Simulation summary

non-crystalline Si3N4 with 4.3 surface NH2 and 4.3 surface NH per square nanometer, reaction [C2H3O2]* + MoO2(acac)2 → acac* + [C2H3O2]MoO2(acac) (MoO2(acac)2 = bis(acetylacetonato)dioxomolybdenum) at a full inhibitor layer of acetic acid (bound by AcOH + NH2* → C2H3O2* + NH3; 4.3 per nm²), less one molecule per cell,, 1.16 nm² cell, gas at 10 Pa / transition-state theory on optB88-vdW//r2SCAN+rVV10 (remark: not checked against measurements; a higher saddle may lie on the way; a structure isn't fully relaxed; crowded by its periodic images; from a constrained structure, not a true saddle; its edge-sharing tetrahedra may be unusually reactive; one patch of a glass that a learned potential made; the slab has a lower form; with estimated vibrations) / log10 of the first-order rate constant for reaction of the adsorbed species, in s⁻¹, at 250 °C -21.5
bare Ru(0001) slab, reaction [C6H15O3Si]* + Ru(tmm)(CO)3 → [C6H15O3Si]Ru(tmm)(CO)2* + CO (Ru(tmm)(CO)3 = tricarbonyl(trimethylenemethane)ruthenium) at a full inhibitor layer of trimethoxy(propyl)silane (bound by Si(nPr)(OMe)3 → SiC6H15O3* + ½ H2; 1.9 per nm²), 1.57 nm² cell, gas at 10 Pa / transition-state theory on optB88-vdW//r2SCAN+rVV10 (remark: not checked against measurements; an unconfirmed saddle; with estimated vibrations) / log10 of the first-order rate constant for reaction of the adsorbed species, in s⁻¹, at 250 °C -4.2
amorphous Al2O3 with 7.2 OH per nm², reaction O-H* + WF6 → O-WF5* + HF at a full inhibitor layer of aniline (bound by aniline + OH* → C6H6N* + H2O; 4.5 per nm²), less one molecule per cell,, 1.11 nm² cell, gas at 10 Pa / transition-state theory on HSE06-D3(BJ)//r2SCAN+rVV10 (remark: not checked against measurements; from a constrained structure, not a true saddle; one patch of a glass that a learned potential made; the slab has a lower form; the true top may be higher; with estimated vibrations) / log10 of the first-order rate constant for reaction of the adsorbed species, in s⁻¹, at 400 °C -1.2
non-crystalline SiO2 with 4.1 surface OH groups per square nanometer, reaction Ru(tmm)(CO)3 → Ru(tmm)(CO)2* + CO (Ru(tmm)(CO)3 = tricarbonyl(trimethylenemethane)ruthenium) at a full inhibitor layer of tris(dimethylamino)(methyl)silane (bound by SiMe(NMe2)3 + H* → SiC5H15N2* + C2H7N; 1.4 per nm²), less one molecule per cell,, 1.45 nm² cell, gas at 10 Pa / transition-state theory on ωB97M-V//r2SCAN+rVV10 (remark: not checked against measurements; an unconfirmed saddle; one patch of a glass that a learned potential made; the slab has a lower form; with estimated vibrations) / log10 of the first-order rate constant for reaction of the adsorbed species, in s⁻¹, at 250 °C -3.8
bare W(110) slab, reaction [S]* + HfCp2Cl2 → Cl* + [S]Hf(C5H5)2Cl* (HfCp2Cl2 = dichlorobis(cyclopentadienyl)hafnium) at a full inhibitor layer of butanethiol (bound by BuSH → C4H9* + S* + ½ H2; 2.7 per nm²), 1.48 nm² cell, gas at 10 Pa / transition-state theory on optB88-vdW//r2SCAN+rVV10 (remark: not checked against measurements; from a constrained structure, not a true saddle; with estimated vibrations) / log10 of the first-order rate constant for reaction of the adsorbed species, in s⁻¹, at 250 °C 2.5
non-crystalline HfO2 with 6.7 surface OH groups per square nanometer, reaction C3H9Si* + H2O → C3H10OSi + H* at a full inhibitor layer of (dimethylamino)trimethylsilane (bound by SiMe3(NMe2) + H* → SiC3H9* + C2H7N; 2.5 per nm²), 1.19 nm² cell, gas at 10 Pa / transition-state theory on ωB97M-V//r2SCAN+rVV10 (remark: r2SCAN+rVV10 missed its lab check on layers' densities and losses; a higher saddle may lie on the way; one patch of a glass that a learned potential made; with estimated vibrations) / log10 of the first-order rate constant for reaction of the adsorbed species, in s⁻¹, at 250 °C -5.9
amorphous WO3 with an OH density of 4.1 nm⁻², as a model of native W oxide, reaction butanal → C4H7O* + H* (as an enolate), 1.46 nm² cell, gas at 10 Pa / transition-state theory on ωB97M-V//r2SCAN+rVV10 (remark: r2SCAN+rVV10 missed its lab check on sticking probabilities; a lower path may exist; one patch of a glass that a learned potential made; with estimated vibrations) / log10 of the first-order rate constant for reaction of the adsorbed species, in s⁻¹, at 250 °C -3.7